Calculations on SbIn (space group C2/m, #12) (at the lattice parameters of AgIn) with DFT (PBE) yield a calculated band gap of 0.00 eV. When unstrained SbIn (cubic, F-43m) is measured, the band gap is 0.18 eV (300 K).
Calculations on GaAl2As3 (space group Cm, #8) (Cm ordered phase, 44% dissimilar pairs) with DFT (PBEsol) yield a calculated band gap of 1.14 eV.
With rev-vdW-DF2, we obtain for ZrSe3 (space group P21/m) (+1.5% uniaxial strain along [100]) a calculated band gap of 0.15 eV. Experimentally, unstrained ZrSe3 (ZrSe3 type, P21/m) has an optical gap of 1.25 eV.
With GW (G0W0@PBE), we obtain for tetragonal BaTiO3 (space group P4mm, #99) (-3.6% biaxial strain parallel to (001)) a calculated band gap of 3.59 eV. As measured, unstrained BaTiO3 (P4mm) has a band gap of 3.4 eV.
With GFN1-xTB (tight binding), we obtain for ZrTi3O8 (space group C222, #21) (uniaxial strain ∥ [001]: +1.5%) a calculated band gap of 1.71 eV.
Calculations on TaMoN2Cl2 (space group P-6m2) with r2SCAN+rVV10 yield a calculated band gap of 0.00 eV.
Calculations on WO3 (space group Pm-3m) (-1.2% uniaxial strain along [111]) with DFT-LDA yield a calculated band gap of 0.51 eV. In the lab, unstrained WO3 (phase not stated) shows a band gap of 2.6 eV (direct).
Calculations on delafossite CuInO2 (space group R-3m, #166) with r2SCAN+SOC yield a calculated band gap of 0.67 eV.
Calculations on Hf2ZrSe6 (space group P-3m1, #164) (-1.2% biaxial strain parallel to (0001)) with DFT-LDA yield a calculated band gap of 0.00 eV.
Calculations on InAlN2 (space group P3m1, #156) (uniaxial strain ∥ [0001]: +3%) with GW (G0W0@PBE) yield a calculated band gap of 1.03 eV. Experimentally, Al0.5In0.5N (alloy, wurtzite, P63mc) has an optical gap of 2.56 eV (film, sputtered on sapphire, degenerate n-type 10^20-10^21 cm-3, Burstein-Moss shifted).
With GW (G0W0@PBE), we obtain for 2H-WSe2 (space group P63/mmc) (+1.6% biaxial strain in the (0001) plane, other dimensions held) a calculated band gap of 1.17 eV. Experiment gives WSe2 (P63/mmc) a band gap of 1.2 eV (n-type).
Calculations on LiLaSb2O7 (space group I-4m2, #119) with revTPSS yield a calculated band gap of 0.57 eV.